With DFT-HSE06, we obtain for a Sn atom occupying a Ga lattice site next to the N vacancy in GaN (charge +1, spin 1/2, about C1 symmetry, nucleus: N with 3 Ga at 1.95 Å and 1 Sn at 2.10 Å, 5.05 Å from the atom with the most spin) a principal ¹⁴N hyperfine value (smallest in size) of 21.7 MHz, a principal ¹⁴N hyperfine value (middle in size) of 21.9 MHz, a principal ¹⁴N hyperfine value (largest in size) of 28.6 MHz and a core-polarization part of the isotropic ¹⁴N hyperfine coupling of -1.84 MHz.

With DFT-HSE06, we obtain for an Y atom occupying an Al lattice site next to the Al vacancy in AlN (charge 0, spin 3/2, about Cs symmetry, nucleus: N with 3 Al at 1.87 to 1.89 Å, with the most spin, mean of 2 alike) a principal ¹⁴N hyperfine value (smallest in size) of -2.62 MHz, a principal ¹⁴N hyperfine value (middle in size) of -2.75 MHz, a principal ¹⁴N hyperfine value (largest in size) of 34.3 MHz and a core-polarization part of the isotropic ¹⁴N hyperfine coupling of -12.3 MHz.

With DFT-HSE06, we obtain for a N antisite on the B site next to H at an interstitial site in h-BN (P6₃/mmc) (at the measured lattice, charge 0, spin 1/2, about Cs symmetry, nucleus: N with 1 H at 1.00 Å and 2 B at 1.42 Å, 2.41 Å from the atom with the most spin) a principal ¹⁴N hyperfine value (smallest in size) of 0.03 MHz, a principal ¹⁴N hyperfine value (middle in size) of 0.09 MHz, a principal ¹⁴N hyperfine value (largest in size) of 4.97 MHz and a core-polarization part of the isotropic ¹⁴N hyperfine coupling of -1.27 MHz.

Calculations on an Ag atom occupying a Zn lattice site next to a N atom occupying an O lattice site in ZnO (charge 0, spin 1, about C1 symmetry, nucleus: N with 3 Zn at 1.97 to 2.08 Å and 1 Ag at 2.02 Å, part of the defect and with the most spin) with DFT-HSE06 (remark: the ground state is unsure) yield a principal ¹⁴N hyperfine value (smallest in size) of -9.43 MHz, a principal ¹⁴N hyperfine value (middle in size) of 28.8 MHz, a principal ¹⁴N hyperfine value (largest in size) of 30.7 MHz and a core-polarization part of the isotropic ¹⁴N hyperfine coupling of -26.9 MHz.

Calculations on a N atom occupying an O lattice site next to a Zr atom occupying a Hf lattice site in monoclinic HfO₂ (P2₁/c) (charge +2, spin 1/2, on the O site with 3 Hf at a mean 2.08 Å, about C1 symmetry, nucleus: N with 1 O at 1.38 Å, 1 Zr at 2.15 Å and 1 Hf at 2.24 Å, part of the defect and with the most spin) with DFT-HSE06 yield a principal ¹⁴N hyperfine value (smallest in size) of -4.69 MHz, a principal ¹⁴N hyperfine value (middle in size) of -7.40 MHz, a principal ¹⁴N hyperfine value (largest in size) of 114 MHz and a core-polarization part of the isotropic ¹⁴N hyperfine coupling of -40.1 MHz.

Calculations on interstitial N in InGaZnO4 (P2/m) (Ga and Zn ordered in rows, charge 0, spin 1/2, about Cs symmetry, nucleus: N with 1 O at 1.34 Å, 1 Ga at 1.91 Å and 1 In at 2.18 Å, part of the defect and with the most spin) with DFT-HSE06 yield a principal ¹⁴N hyperfine value (smallest in size) of -6.97 MHz, a principal ¹⁴N hyperfine value (middle in size) of -9.64 MHz, a principal ¹⁴N hyperfine value (largest in size) of 107 MHz and a core-polarization part of the isotropic ¹⁴N hyperfine coupling of -38.4 MHz.

Calculations on a Pd atom occupying a Si lattice site in beta-Si₃N₄ (charge -3, spin 1/2, about C1 symmetry, nucleus: N with 2 Si at 1.63 to 1.65 Å and 1 Pd at 2.01 Å, 2.01 Å from the atom with the most spin) with DFT-HSE06 yield a principal ¹⁴N hyperfine value (smallest in size) of 5.38 MHz, a principal ¹⁴N hyperfine value (middle in size) of 5.66 MHz, a principal ¹⁴N hyperfine value (largest in size) of 11.9 MHz and a core-polarization part of the isotropic ¹⁴N hyperfine coupling of -1.40 MHz.